DFT results

Cu/GaN(10-10) (single adatom, bare surface) (no chemical reaction with the support) was studied in HSE06+D3(BJ)//r2SCAN+rVV10 (remark: the same calculation in r2SCAN+rVV10 missed its lab check), where its binding energy against the free atom (positive if bound) equals 2.15 eV. a single In adatom on α-cristobalite SiO2(101) with 4.9 F per nm² (unreacted with the surface) was studied in DFT (PBEsol) (remark: the same calculation in r2SCAN+rVV10 missed its lab check), where its binding energy against the free atom (positive if bound) equals 0.17 eV.